Computed values

| Formula | Symmetry | Case | Functional | Remark | Work function Φ [eV] | experimental value |
|---|---|---|---|---|---|---|
| Cs2BiF6 | P-3m1 | (10-10) surface, 16.8 Å film | LDA | - | 5.37 | - |
| YScIr | Pnma | (001)-oriented surface, 4.3 Å thick | vdW-DF3-opt2 | - | 3.01 | - |
| Ca2GaSi | Amm2 | (010)-oriented surface, 8.8 Å thick | r2SCAN+D4 | - | 3.27 | - |
| Mo2N (dimolybdenum nitride) | Pmmn | (100)-oriented surface, 7.2 Å thick | MVS | - | 3.92 | Mo2N (phase not stated): work function = 5.33 eV |
| La5Ga2 | C2/c | (001) surface, 4.3 Å film | PBEsol | - | 2.89 | - |
| Pd2Ni3GeSi3 | Amm2 | (010)-oriented surface, 16.1 Å thick | r2SCAN | - | 4.82 | - |
| TiNbGe | P-62m | (10-10) surface, 17.8 Å film | r2SCAN+SOC | - | 4.18 | - |
| Ti3Nb2Ru5 | P4/mmm | (110)-oriented surface, 6.5 Å thick | HSE06 | - | 4.62 | - |
| Mg4Ag5Sn | P4/mmm | (110)-oriented surface, 7.2 Å thick | HSE06 | - | 4.03 | - |
| Fe5Ni6Ge | Immm | (001)-oriented surface, 5.2 Å thick | HSE06 | doubtful | 4.36 | - |
| RhAs2 (rhodium diarsenide) | P2_1/c | (001)-oriented surface, 8.4 Å thick | PBEsol | - | 4.90 | - |
| LaIr2GeP | P4/nmm | (100)-oriented surface, 6.2 Å thick | r2SCAN | - | 3.96 | - |
| Zr3Ti3Ge2Si | P-62m | (10-10)-oriented surface, 6.1 Å thick | HISS | - | 3.54 | - |
| Y5Sc4Rh4 | I4/m | (101)-oriented surface, 7.8 Å thick | HSE06 | - | 3.05 | - |
| TiAu3Zn2 | P4/mmm | (110)-oriented surface, 4.3 Å thick | r2SCAN+D3(BJ)-ATM | - | 4.35 | - |
| Cu5Ge | C2/m | (100)-oriented surface, 7.6 Å thick | PBEsol | - | 4.29 | - |